RPBE//rev-vdW-DF2 run on Al(iPr-amd)(C2H5) adsorbed on Al-terminated Ni2Al3(10-11), iPr-amd: N,N'-diisopropylacetamidinate (remark: the same calculation in rev-vdW-DF2 missed its lab check) finished: ΔE_form (ref. Al(s), CH4(g), NH3(g), H2(g)) = 9.05 eV
r²SCAN run on interstitial O in amorphous In-Ga-Zn oxide (In:Ga:Zn = 1:1:2), at a site where it rests at charge 0 as a peroxide ion, with O bonded to In at 2.17 Å, Zn at 2.25 Å, In at 2.31 Å, and O bonded to Zn at 1.95 Å, In at 2.12 Å, Fermi level at the conduction band minimum, against ½O2 (remark: a learned potential made the glass; not checked against measurements, and a related check on crystals missed; a single hole may be bound too weakly; one site in one model) finished: formation energy in charge state -1 = -0.27 eV
HISS run on interstitial H near the interface of Al2O3 on Ge(001), 1.8 Å into the amorphous Al2O3 from interface 1, the upper (001) face of Ge against Al2O3, bonded to 1 O at charge +1, bonded to 1 O at charge -1, Fermi level at the VBM of Ge, against H2 molecules (remark: one site in one model; the H stays a proton, with its electrons on the stack's own atoms; not checked against measurements) finished: defect formation energy in charge state -1 = 0.42 eV
rev-vdW-DF2 run on Ir(cod)Cp adsorbed on Ir(211) precovered with 1.6 (Cp) per nm², 1.82 nm² cell, cod: 1,5-cyclooctadiene (remark: this method missed its lab check on clean surfaces) finished: formation energy (against Ir(cod)Cp(g)) = -2.99 eV, change in adsorbate binding energy from the clean surface (positive = weakened, negative = strengthened) = 1.00 eV
HSE run on substitutional Ga on the As site near the interface of Al0.25Ga0.75As grown pseudomorphically on GaAs(001), 0.9 Å into the GaAs from interface 1, at a site bonded to 4 Ga, Fermi level at the VBM of GaAs, against α-Ga and grey As (remark: one site in one model; not converged with the cell's size; a hybrid's energy for a metal is a doubtful reference; not checked against measurements) finished: defect formation energy in charge state +2 = 2.85 eV, defect formation energy in charge state +1 = 2.61 eV, defect formation energy in charge state 0 = 2.64 eV, defect formation energy in charge state -1 = 3.02 eV
HSE run on O interstitial in 4:2:3 (In:Ga:Zn) amorphous In-Ga-Zn oxide, at a site where it rests at charge 0 as a peroxide ion, with O bonded to In at 2.14 Å, In at 2.25 Å, In at 2.34 Å, and O bonded to In at 2.15 Å, Fermi level at the conduction band minimum, against ½O2 (remark: a learned potential made the glass; not checked against measurements, and a related check on crystals missed; one site in one model; includes a lasting rearrangement of the glass) finished: formation energy in charge state -2 = -0.31 eV
r2SCAN+rVV10//rev-vdW-DF2 run on H adsorbed as a single atom on IrAl(110) with Al/Ir termination and 7.8 CH3 units per nm² preadsorbed, lateral cell area: 1.02 nm² (remark: the same calculation in rev-vdW-DF2 missed its lab check on clean surfaces) finished: energy of formation from H2(g) = -0.59 eV, change in adsorbate binding energy from the clean surface (positive = weakened, negative = strengthened) = 0.14 eV
r²SCAN run on interstitial O in amorphous Ga-Zn-O with an Ga/Zn atomic ratio of 1/1, site that relaxes to a peroxide ion in charge state 0, with one O bonded to two Ga at 1.92 and 1.93 Å and the second O to two Zn at 2.04 and 2.13 Å, EF = E_CBM, μ referenced to ½O2 (remark: a learned potential made the glass; not checked against measurements, and a related check on crystals missed; one site in one model; may include the glass's own relaxation) finished: formation energy in charge state 0 = 0.99 eV
HISS run on H_i near the SiO2/Si0.75Ge0.25(001) interface, Si0.75Ge0.25 strained to Si, 1.0 Å into the amorphous SiO2 from interface 2, bonded to 1 O at charge +1, bonded to 1 Si at charge -1, Fermi level at the VBM of Si0.75Ge0.25, against H2 molecules (remark: one site in one model; not checked against measurements) finished: defect formation energy in charge state +1 = 0.58 eV, defect formation energy in charge state -1 = 2.30 eV
rev-vdW-DF2 run on Al(N(CH3)2)Cp adsorbed on Al/Cu-terminated θ-CuAl2(101) (remark: this method missed its lab check) finished: ΔE_form (ref. Al(s), CH4(g), NH3(g), H2(g)) = 5.84 eV
r²SCAN run on Cu_Ga defect near the interface between amorphous Al2O3 and the amorphous InGa3Zn2O8 beneath it, 0.4 Å into the amorphous InGa3Zn2O8 from interface 1, at a site bonded to 4 O, Fermi level at the VBM of amorphous InGa3Zn2O8, against fcc Cu and α-Ga (remark: one site in one model; not checked against measurements) finished: defect formation energy in charge state 0 = 4.33 eV, defect formation energy in charge state -1 = 5.30 eV
rev-vdW-DF2 run on CH2NH2 adsorbed on Al-terminated D023-ZrAl3(110) (remark: this method missed its lab check) finished: reaction energy to form it from the gases CH4, NH3 and H2 = 0.06 eV
RPBE//rev-vdW-DF2 run on Al(CH3CH(CH2)CH3)Cp adsorbed on Al-terminated NiAl(100) (remark: the same calculation in rev-vdW-DF2 missed its lab check; an adsorbate's ring lies on the surface, and has nearly left its metal; some starts fell apart, so it may be short-lived) finished: energy of formation from Al(s), CH4(g) and H2(g) = 8.70 eV
HISS run on interstitial oxygen near the interface between amorphous Al2O3 and the underlying amorphous SiO2, 0.7 Å into the amorphous SiO2 from interface 2, bonded to 1 Al + 1 Si at charge +1, bonded to 1 Al + 1 Si at charge -2, Fermi level at the VBM of amorphous Al2O3, against O2 molecules (remark: one site in one model; not checked against measurements) finished: defect formation energy in charge state 0 = 1.30 eV
r²SCAN run on oxygen vacancy (V_O) in the vicinity of the HfO2/GaN(0001) interface, 3.0 Å into amorphous HfO2 from interface 1 (Ga face, (0001), of GaN), site bonded to 3 Hf, EF at the GaN VBM, relative to O2 molecules (remark: one site in one model; the defect moves or rebonds away from this site; a lower structure may be missing; not checked against measurements) finished: defect formation energy in charge state +2 = -0.60 eV
RPBE//rev-vdW-DF2 run on SiHI2 on Si-terminated tetragonal WSi2(112) with 14.5 preadsorbed Si atoms/nm², lateral cell area: 1.24 nm² (remark: the same calculation in rev-vdW-DF2 missed its lab check on clean surfaces; an adsorbed state may be short-lived; the search may have missed a lower arrangement of the layer) finished: reaction energy to form it from the gases HI, SiH4 and H2 = -1.72 eV, change in adsorbate binding energy from the clean surface (positive = weakened, negative = strengthened) = 0.08 eV